DFT results

Within B3LYP-D4/C-PCM, the second intermediate in the aqueous cleavage of the Si-O bond of Si(OH)F2-OSi(OH)3 (a cluster model of SiO2) by HF (3 further explicit waters, etchant at 1 mol/L, associative path; at this point: adduct) is found to have a distance between the central Si and the leaving O of 1.861 Å.

Within r2SCAN-D4//ωB97X-D3(BJ), the gas-phase dissociative electron attachment e⁻ + Hf(MeCp)2Me → Hf(MeCp)Me⁻ + MeCp (remark: not checked against measurements) is found to have a thermochemical onset at 0 K of 4.16 eV.

Within RPBE//rev-vdW-DF2, loss of one Br atom from adsorbed SiBrCl2 to the surface, forming SiCl2* and Br*, on Si-terminated Mo5Si3(110) (remark: not checked against measurements) is found to have a surface reaction energy ΔE, each adsorbate in its own cell of -0.96 eV.

The reaction O-H* + Hf(OtBu)4 → O-Hf(OtBu)3* + tBuOH (Hf(OtBu)4 = tetrakis(tert-butoxo)hafnium) on a-Ta2O5 with a surface OH coverage of 4.7 per nm² (1.27 nm² cell) was studied in r2SCAN+rVV10 (remark: this method missed its lab check on barriers; a higher saddle may lie on the way; a lower path may exist; crowded by its periodic images; one patch of a glass that a learned potential made; the slab has a lower form), where its E_TS − E_IS, with the adsorbed state as initial state (IS) equals 0.19 eV and its E_TS relative to the separated reactants equals -2.23 eV.

The complex formed by a C-for-O substitution and a vacant O site (C(O)–Va(O)) in o-HfO2 in Pca2_1, no. 29 (charge -1, spin 1/2, on the O site with 3 Hf at a mean 2.10 Å and the O site with 4 Hf at a mean 2.18 Å, about C1 symmetry, nucleus: O with 4 Hf at 2.13 to 2.27 Å, 2.15 Å from the atom with the most spin) was studied in r2SCAN on HSE06 geometries (remark: this charge is never the stable one; the electron may be partly the host's own), where its C_Q(¹⁷O) equals -1.21 MHz and its ∫(ρ↑ − ρ↓) dV over the atom's Voronoi cell equals 0.017 electrons.

Within RPBE//rev-vdW-DF2, the reaction ZrBr4* → ZrBr3* + Br* on Si-terminated ZrSi2(021) (axes c < a < b) (remark: this method puts whole depositions too far uphill) is found to have a surface reaction energy ΔE, each adsorbate in its own cell of -0.75 eV.

Within r2SCAN+rVV10, bis(ethylcyclopentadienyl)ruthenium adsorbed on a full inhibitor layer of (diethylamino)trimethylsilane (bound by SiMe3(NEt2) + H* → SiC3H9* + C4H11N; 2.8 per nm²), less one molecule per cell, on a-SiO2 with a surface OH coverage of 4.1 per nm² (1.45 nm² cell) (remark: one patch of a glass that a learned potential made; the slab has a lower form) is found to have a nearest-neighbour distance from the molecule's C to inhibitor H of 2.55 Å, a Ru height of the precursor above the pristine layer's top heavy atom of 1.2 Å and a net charge of the adsorbed molecule by Bader charge analysis of 0.01 e.

Within optB88-vdW//rev-vdW-DF2, *NH2N → *NH2 + *N over Rh(211) (remark: the same calculation in rev-vdW-DF2 missed its lab check) is found to have an E_a from the adsorbed reactant of 0.39 eV.

Within rev-vdW-DF2//r2SCAN+rVV10, the reaction aniline → NHPh* + H* (by N-H scission) on clean Co(0001) surface (0.84 nm² cell) (remark: not checked against measurements) is found to have an E(adsorbed products) − E(separated reactants), with the surface annealed of -1.84 eV.

Al0.67Sc0.33N (wurtzite), Y content 8.33% of cation sites ((0001) film at -3% biaxial strain, one quasi-random Al28Sc16Y4N48 cell) was studied in r2SCAN+rVV10, where its cell volume normalised by the number of cation sites equals 23.47 Å^3, its axial ratio c/a equals 1.613, its internal parameter u averaged over the cell equals 0.3839 and its half the trace of the in-plane stress tensor (tensile positive) equals -8.5 GPa.

Within LAK on r2SCAN geometries, an O atom (neighbours Ga at 1.89 Å (which has 4 O), Ga at 1.95 Å (3 O), Ga at 2.02 Å (5 O); 2.61 Å from the defect) at an O vacancy (charge +1; the missing O was bonded to 3 Ga; nearest metals Ga at 1.8 Å, Ga at 2.2 Å, Ga at 2.2 Å, Ga at 2.7 Å and Ga at 3.4 Å) in a-In-Ga-O (cation ratio In:Ga = 1:5) (remark: a learned potential made the glass; this form is never the stable one in HSE06) is found to have an atomic s spin population ρ_s in the PAW sphere of 0.008 electrons and an atomic p spin population (PAW sphere) of 0.050 electrons.

cleavage of the GaHI–I bond in gas-phase GaHI2 was studied in CCSD(T)//ωB97X-D3(BJ) (remark: not checked against measurements), where its bond dissociation energy at 0 K equals 3.01 eV.

gaseous Ru(CO)3(thf)⁺ (doublet, cation of: tricarbonyl(tetrahydrofuran)ruthenium) was studied in ωB97X-D3(BJ), where its Hirshfeld charge of the ruthenium atom equals 0.38 e, its minimum Hirshfeld charge on a single CO ligand equals 0.05 e, its maximum Hirshfeld ligand charge q_max(CO) equals 0.13 e, its Hirshfeld charge on the tetrahydrofuran ligand equals 0.32 e, its Hirshfeld N_α − N_β for the Ru atom equals 0.98 and its lowest Hirshfeld spin population among the carbonyl ligands equals 0.00.

Within BEEF-vdW on rev-vdW-DF2 geometries, an ordered monolayer of the thiol C12H26S (R-SH → RS* + ½ H2, R = dodecyl) on bare W(110) surface (remark: not checked against measurements; a small difference, which magnifies errors) is found to have a ΔE per added molecule (3.54 → 4.04 molecules/nm², ΔE < 0 favorable) of -1.7 eV and a ΔE per added molecule (4.04 → 4.72 molecules/nm², ΔE < 0 favorable) of -3.2 eV.

Within DFT-r2SCAN, F-43m InAs with [Si_As] = 1.1×10²¹ cm⁻³ (6.25% of As sites) (periodic array of neutral dopants, at the undoped r2SCAN+rVV10 lattice) (remark: not checked against measurements) is found to have a mean linear strain ε_lin if the fixed-cell constraint were released of -0.065 %, a linear lattice strain per unit dopant concentration of -0.58 Å^3 and a calculated strain-only band gap change ΔE_g on doping of 0.011 eV.

An O atom (bonded to 2 In and 1 Ga at 1.87 to 2.17 Å) in a-In–Ga–Zn–O with cation ratio In:Ga:Zn = 2:2:1 (defect-free, quenched sample 7) was studied in r2SCAN with semicore states (remark: such values missed their lab check; a learned potential made the glass), where its ¹⁷O QCC (C_Q) equals 5.54 MHz.

An O atom (bonded to 2 In and 1 Zn; to 3 In and 1 Zn without the defect; 2.30 Å from the defect) at an O vacancy (charge +2; the missing O was bonded to 3 In and 1 Zn; nearest metals In at 2.5 Å, In at 2.5 Å, In at 2.6 Å, Zn at 2.7 Å and In at 3.3 Å) in amorphous In-Ga-Zn oxide (In:Ga:Zn = 10:1:1) was studied in DFT-r2SCAN (remark: not checked against measurements; a learned potential made the glass; without the cell's charged background, about 0.2 eV higher per unit of positive charge; with the core hole its sign may differ), where its initial-state contribution to the O 1s binding energy shift from the average over O atoms in the defect-free film equals 0.19 eV and its initial-state contribution to the O 1s binding energy shift, referenced to the same atom with no defect present equals 0.08 eV.

gaseous WOF2 was studied in PBE0-D3(BJ), where its energy of the triplet relative to the singlet equals 10.1 kJ/mol.

Within HSE06 (relaxed in HSE06), H interstitial in amorphous In-Ga-Zn-O (In:Ga:Zn = 1:3:2) (mean over sites) (remark: a learned potential made the glass; not checked against measurements; in r2SCAN it would probably ionise first at some sites; a larger cell would probably lower r2SCAN's barrier at some sites) is found to have a smallest single-jump barrier for metal-bonded H to form a hydroxyl group, charge state -1 of 1.10 eV.

One H2 molecule in amorphous sp²-bonded BN (at one cell's lowest site, centred 2.88 Å from the nearest atom of the undisturbed glass, closest contact H to N 2.68 Å) was studied in r2SCAN on r2SCAN+rVV10 geometries (remark: not checked against measurements; the glass is a bond-switching model; for the intact gas, which may also react with the glass), where its ΔE_sol (free gas → dissolved state, negative if exothermic) equals -0.01 eV.

Within DFT-r2SCAN, N on O's site next to N on O's site in InGaZnO4 in P2/m (with its cations ordered, in its lowest form at each charge) (remark: the supercell may bias an open shell's anisotropy; not checked against measurements) is found to have a lowest of the three principal elastic dipole components, charge +1, Fermi level pinned to the VBM (positive = lattice dilation) of -5.9 eV, an elastic dipole tensor, middle principal component, q = +1, E_F at VBM, positive if the defect expands the lattice of -0.9 eV and a highest elastic dipole principal value for the defect with charge +1, Fermi level at the top of the valence band (expansion positive) of 16.3 eV.

a near-interface Si dangling bond with three C back-bonds at SiO2 on both polar faces of 4H-SiC, in model 3 (0.6 Å into the 4H-SiC from interface 1, the Si face, (0001), of 4H-SiC against SiO2, total charge 0, reaction: Si• + H2 → Si-H + H) was studied in RPBE (remark: one path at one site in one model; the released atom ends up bonded, not free; the reactants have a lower arrangement; the same calculation in HSE06 missed its lab check), where its activation energy of the forward reaction equals 0.29 eV and its E_FS − E_IS equals -1.57 eV.

Within scalar-relativistic r2SCAN, an isolated pair of neutral Tc atoms (lowest electronic state found, classical scattering by the repulsive part of the potential, Tc striking Tc at rest, by laboratory energy) (remark: not checked against measurements) is found to have a stopping cross section due to elastic nuclear collisions at 200 eV of 435 eV Å², a stopping cross section due to elastic nuclear collisions at 600 eV of 889 eV Å², a stopping cross section due to elastic nuclear collisions at 2000 eV of 1760 eV Å² and a stopping cross section due to elastic nuclear collisions at 6000 eV of 2830 eV Å².

Within optB88-vdW//rev-vdW-DF2, the reaction TaHI4* + H* → TaI4* + H2* on Al-terminated Al3Ta(110) (remark: the same calculation in rev-vdW-DF2 missed its lab check) is found to have an E_act vs. separately adsorbed reactants of 1.18 eV.